Computed values

| formula | space group | system | theory | remark | result |
|---|---|---|---|---|---|
| InAs (F-43m) with Ge on 6.25% of the In sites (1.1×10²¹ cm⁻³) | - | periodic array of neutral dopants, at the undoped r2SCAN+rVV10 lattice, no spin-orbit coupling | LAK on r²SCAN geometries | the same calculation in HSE06 missed its lab check | increase in the optical gap ΔE_g,opt (undoped host, rigid bands, equal electron density) 1.425 eV; electron optical mass (pristine host, rigid-band model, same carrier concentration) 0.270 m₀; bare plasma frequency ω_p of the pristine host under rigid-band n-type doping to the same carrier density 2.38 eV |
| interstitial hydrogen in amorphous indium gallium zinc oxide (In:Ga:Zn = 3:1:2) | - | - | r²SCAN | a learned potential made the glass; not checked against measurements; the RPA puts such levels lower in energy; some of its traps are shallow in r2SCAN, and may ionise in a larger cell | site-to-site standard deviation of the +1/-1 thermodynamic transition level 0.26 eV; site-to-site variation (standard deviation) of the +1/-1 level, after any energetically favorable hop at each charge 0.25 eV |
| single Cr atom on suspended single-layer 1T-ZrS2 with one V_S in the top face | - | - | HSE06+rVV10 on r²SCAN+rVV10 geometries | not checked against measurements | ΔE‡ for downward passage through the sheet, relative to the landing site on the upper face 2.84 eV; E_b(bottom→top) through the sheet, referenced to the landing site 2.62 eV |
| antipolar orthorhombic (Pbca) ZrO2 with Ge on 18.8% of the cation sites | - | stress-free, one quasi-random Zr26Ge6O64 cell | DFT-LDA | not checked against measurements | smallest pseudocubic lattice constant 4.967 Å; length of the middle pseudocubic axis 5.031 Å; long-axis lattice parameter of the pseudocubic cell 5.127 Å |
| SiHCl2 adsorbed on Si-terminated tetragonal MoSi2(112) precovered with 4.0 N(CH3)2 per nm² | - | 1.24 nm² cell | RPBE//rev-vdW-DF2 | the same calculation in rev-vdW-DF2 missed its lab check on clean surfaces | ΔE_f (vs. HCl(g), SiH4(g), H2(g)) -0.21 eV |
| Si(001)-2×1 surface without adsorbates | - | band of the antisymmetric Si-H stretch of SiH2 bonded to C and Si (one mode per cell) at the reacting site after the step Si2H6(g) → Si2H5* + H* (at the two atoms of one dimer (bare Si and bare C)), 2.4 nm² cell | GGA-PBEsol | not checked against measurements; the product may have lower forms; rough, from few k-points | integrated IR absorption intensity per cell, summed over both in-plane polarisations 140 km/mol |
| bare HfO2(-111) slab of the monoclinic polymorph | - | reaction Hf(NEtMe)4 → Hf(NEtMe)3* + NEtMe* (dissociative adsorption), 1.31 nm² cell | HSE06-D3(BJ)//r²SCAN+rVV10 | r2SCAN+rVV10 missed its lab check on barriers; a higher saddle may lie on the way; a lower path may exist; a more strongly bound state lies off this path; crowded by its periodic images; the saddle covers only a later part of the step | activation barrier relative to the adsorbed state 0.72 eV; energetic span δE, max(E_j − E_i) with state j after state i 0.72 eV |
| CH3CH2CH2 adsorbed on Co(0001) | - | - | optB88-vdW//rev-vdW-DF2 | the same calculation in rev-vdW-DF2 missed its lab check | ΔE_form (ref. CH4(g) and H2(g)) 1.57 eV |
| gas-phase ion-pair formation e⁻ + Mo(vinyl)F5 → MoF5⁻ + C2H3⁺ + e⁻ | - | - | ωB97M-V//ωB97X-D3(BJ) | not checked against measurements; far from the other functionals | thermochemical threshold E_th(0 K) 6.38 eV |
| isolated Cu adatom on one Ir layer pseudomorphic with Rh(111) | - | - | transition-state theory on r²SCAN+rVV10 with PBEsol's prefactor | not checked against measurements; the program warned about an electronic state; the slab's magnetism may be an artefact; the added element's arrangement is assumed; only a scale, as the barrier is under 3 kT | hop frequency per pathway in the easiest direction at 400 °C 1.4e+11 s⁻¹ |
| polar orthorhombic HfO2 (space group 29) with cation-site Al at 6.25% and compensating O vacancies on 1.56% of the O sublattice | - | clamped to the polar phase's (111) plane at 0% biaxial strain, in its own lowest orientation, one quasi-random Hf30Al2O63 cell | HSE06 on r²SCAN+rVV10 geometries | not checked against measurements | energy difference from the polar Pca2_1 film, E − E_film(Pca2_1) 0.0 meV per formula unit |
| HfO2/SiO2 gate stack on Si(110) | - | added O atom (bonded to 3 Hf at 2.02 to 2.24 Å; 0.8 Å into the amorphous HfO2 from the SiO2/HfO2 interface nearest the channel's lower face) at interstitial O (charge -2; 0.8 Å into the amorphous HfO2 from the SiO2/HfO2 interface nearest the channel's lower face) in a stack | HSE06 ΔSCF | atoms' shifts narrowly missed their lab check; one small model of the interface; includes a wider rearrangement of the stack; includes this model's interface dipole | O 1s BE shift vs. the mean BE inside defect-free a-SiO2 on the channel's top surface -2.27 eV |
| SiH4 adsorbed on Ni/Si-terminated NiSi(111) | - | - | r²SCAN+rVV10//rev-vdW-DF2 | the same calculation in rev-vdW-DF2 missed its lab check on binding energies | Gibbs adsorption energy within the harmonic approximation at 200 °C and 10 Pa 0.66 eV; Gibbs adsorption energy within the harmonic approximation at 300 °C and 10 Pa 0.84 eV; Gibbs adsorption energy within the harmonic approximation at 400 °C and 10 Pa 1.02 eV |
| 2H-WSe2 | P63/mmc | Hf on W's site | HSE | - | ZPL (h⁺ capture at q = -2) 0.76 eV; Franck-Condon shift d_FC for capture of a hole by a center of charge -2 0.02 eV; emission maximum assuming radiative hole capture by a center of charge -2 0.74 eV; photoluminescence linewidth at 300 K for recombination of a valence-band hole with the defect in charge state -2 0.08 eV |
| CCHCO adsorbed on Ru(10-15) | - | - | optB88-vdW//rev-vdW-DF2 | the same calculation in rev-vdW-DF2 missed its lab check | ΔE_f (vs. CH4(g), H2O(g), H2(g)) 3.02 eV |
| Cu (111), bare | - | reaction SiMe3(NHSiMe3) → hmds* + H* (by N-H scission; SiMe3(NHSiMe3) = hexamethyldisilazane), 0.88 nm² cell, gas at 10 Pa | transition-state theory on optB88-vdW//r²SCAN+rVV10 | r2SCAN+rVV10 missed its lab check on sticking probabilities; assumes that the H is carried off; crowded by its periodic images; with estimated vibrations | log10(r_net / s⁻¹) per site at 150 °C, competing reactions neglected -12.2; log10(r_net / s⁻¹) per site at 250 °C, competing reactions neglected -10.0; log10(r_net / s⁻¹) per site at 350 °C, competing reactions neglected -8.5; log10(r_net / s⁻¹) per site at 450 °C, competing reactions neglected -7.4 |
| quartz (silicon dioxide) | No. 154 | Sn_{Si} defect, net spin 0 μB at charge 0 and 1 μB at charge -1 | HSE | the same atoms are lower as another defect; such energies were too low in their lab check | vertical transition energy for radiative electron capture, initial charge state 0 0.07 eV; vertical optical ionization energy, electron to the conduction band, initial charge state -1 3.66 eV; vertical optical emission energy, defect to valence band, charge -1 before capture 4.16 eV; vertical optical ionization energy, hole to the valence band, initial charge state 0 7.75 eV |
| amorphous In-Ga-Zn-O (In:Ga:Zn = 1:1:4) | - | O atom (bonded to 1 Ga and 2 Zn; 3.79 Å from the defect) at interstitial H (charge -1; as a hydroxyl; nearest metals Zn at 2.4 Å, Zn at 2.5 Å, Ga at 2.5 Å, Ga at 2.8 Å and In at 3.2 Å) | r²SCAN | such values missed their lab check; a learned potential made the glass; it may ionize in a larger cell; metals trap two of the electrons, and in HSE06 such forms are almost never as stable as charge +1; includes a lasting rearrangement of the glass | ¹⁷O C_Q -4.01 MHz; quadrupole asymmetry parameter η 0.82 |
| 4H-carborundum | - | Vac_{Si}–F_{i} complex, 4H polytype, charge -1, spin 1, on the hexagonal site of Si, about Cs symmetry, nucleus: F with 1 C at 1.43 Å, part of the defect, 2.41 Å from the atom with the most spin | PBEsol on HSE06 geometries | - | N↑ − N↓ in the atom's Voronoi cell 0.095 electrons |
| (100) boundary between ferroelectric domains with polarizations 180° apart in tetragonal PbTi0.667Zr0.333O3 | - | one random arrangement of 180 sites | HSE06 on r²SCAN+rVV10 geometries | not checked against measurements; the walls aren't all flat | E_DW 158 mJ/m² |
| CH3CC adsorbed on Mo(110) | - | - | rev-vdW-DF2 | this method missed its lab check | ΔE_form (ref. CH4(g) and H2(g)) 1.47 eV |
| amorphous In-Ga-Zn-O (In:Ga:Zn = 5:1:3) | - | Ga atom (neighbours O at 1.82, 1.83, 1.84 and 1.88 Å; nearest metal Ga at 3.09 Å), defect-free, quenched sample 1 | r²SCAN ΔSCF | not checked against measurements; a learned potential made the glass | Ga 2p binding energy relative to the average for gallium in the defect-free film 0.34 eV |
| the gas-phase protolysis TiI4 + H2O2 → Ti(OOH)I3 + HI | - | - | transition-state theory with Eckart tunneling on ωB97M-V//ωB97X-D3(BJ) | this method missed its lab check on rates | log₁₀ reaction probability per collision (100 °C, high-pressure limit) -6.3; log₁₀ reaction probability per collision (200 °C, high-pressure limit) -6.0; log₁₀ reaction probability per collision (300 °C, high-pressure limit) -5.8; log₁₀ reaction probability per collision (400 °C, high-pressure limit) -5.6 |
| amorphous In-Ga-Zn oxide (In:Ga:Zn = 2:2:1) | - | Ga atom (bonded to 4 O; 4.00 Å from the defect) at interstitial H (charge -1; as H on metal; nearest metals Ga at 1.6 Å, Ga at 2.4 Å, Zn at 2.5 Å, Zn at 3.0 Å and In at 3.5 Å) | HSE06 on r²SCAN geometries | such values missed their lab check; a learned potential made the glass; usually not the lowest form at this charge; includes a lasting rearrangement of the glass | NQCC C_Q for Ga-71 -14.0 MHz |